Calculated properties

With SevenNet-l3i5 (machine-learned potential), we obtain for Sr3OS2 in P-3m1 a wavenumber of the lowest-lying optical phonon at the Brillouin zone centre (negative if imaginary) of 74.95 cm⁻¹.